Calculated properties

Co2 Ge1 La1 (space group R-3m) was studied in GGA-PBE (remark: doubtful: it includes the strain energy of another functional's geometry), where its formation energy from the elements equals -0.34 eV atom⁻¹.

the (0001) hcp magnesium surface (space group P6_3/mmc) (film thickness 10.3 Å) was studied in rSCAN (remark: doubtful: it includes the strain energy of another functional's geometry), where its specific surface energy equals 0.54 J/m2. Measurements on Mg (P63/mmc) find a mean surface energy of 0.79 J/m².

Within GGA-PBE, a (001) slab of osmium diselenide (~9 Å thick, outermost Se replaced by Te) is found to have a calculated energy gap of 0.21 eV.

Within HSE03, a 2D sheet of S1 Se1 Si1 (space group P3m1) (1L) (remark: doubtful) is found to have an electron affinity (EA) of 4.80 eV.

ordered In0.4Ga0.2Al0.4Sb (space group Cm) was studied in PET-OMat-S (machine-learned potential), where its G_VRH equals 23.28 GPa, its VRH-averaged elastic modulus E equals 59.12 GPa, its maximum phonon frequency at Γ (simulation cell) equals 294.6 cm-1, its energy relative to the composition-weighted average of In3Al2Sb5 and Ga3Al2Sb5 in their Imm2 forms equals 3.756 meV per atom, its VRH Poisson's ratio equals 0.270 and its empirical-model Hv equals 3.515 GPa.

Within GGA-PBEsol, Pb substituting for Al in Fe2AlO4 spinel (space group Fd-3m) (1 in 4) is found to have a N(E) within ~0.4 eV of EF of 0.552 states/eV per atom, a spin polarization around the Fermi energy of -54.78 %, a total spin moment ms of the cell of 35.09 μ_B and a highest spin magnetic moment among all atomic sites of 3.784 μ_B.

Within LDA, a neutral vacancy on the Te sublattice (site 1 of 5) in a sheet of ordered GeSb2Se1.5Te2.5 (28-site supercell) (remark: doubtful) is found to have an electron affinity (EA) of 5.39 eV.

Within PET-MAD-S 1.6 (machine-learned potential), the (010) surface of thenardite (Na2SO4) (space group Fddd) (4.9 Å film) is found to have a specific surface energy of 0.35 J/m2.

Within GGA-PBEsol, the (001) surface of rock-salt LiBr (space group Fm-3m) (13.5 Å film) is found to have a valence band maximum below the vacuum level of 6.58 eV.

Within LDA, a neutral vacancy on the Co sublattice (next to 8 Co and 4 Ti) in Co6 Ta1 Ti1 (space group P4/mmm) (32-site supercell) is found to have a N(E) within ~0.4 eV of EF of 1.231 states/eV per atom.

A Hg dopant on an Al site (site 7 of 7) in Al7 As5 P2 (space group R3m) (on 1 of 28 sublattice sites) was studied in AM05 (remark: doubtful: the moment doesn't fit the electron count, so bands are partly filled on this k-mesh), where its calculated width of the largest electronic gap close to EF equals 0.829 eV and its calculated highest occupied to lowest unoccupied eigenvalue gap equals 0.000 eV.

Within r²SCAN, a neutral Zr-on-Ti antisite defect in ordered Hf0.25Zr0.5Ti0.25N (space group Pmm2) (pure-element reservoirs, 32-atom supercell) is found to have a formation energy E_f of -0.43 eV.

ferroelectric lithium tantalate was studied in GGA-PBE, where its mean high-frequency relative permittivity equals 5.075, its directionally averaged long-wavelength refractive index equals 2.253 and its birefringence (ne − no) equals 0.022. Experimentally, LiTaO3 (R3c) has an electronic permittivity of 4.497 (single crystal, in the basal plane, 300 K, polarized infrared reflectivity), a refractive index of 2.18 (single crystal, at 633 nm, listed as n0) and a size of the birefringence of 0.006 (single crystal, at 589 nm).

Within PET-OMAD-S (machine-learned potential), ordered Al0.25In0.75Sb (space group P-43m) is found to have an energy relative to the composition-weighted average of AlSb and InSb in their F-43m forms of 6.271 meV per atom.

Within r²SCAN+D4, Al4TeSSe2 (space group P3m1) is found to have a formation energy from the elements of -0.74 eV atom⁻¹.

Within MS2, a 2D sheet of Pt1 S2 Se2 Zr1 (space group Pm) (2 ML) (remark: doubtful) is found to have an electron affinity (EA) of 4.75 eV.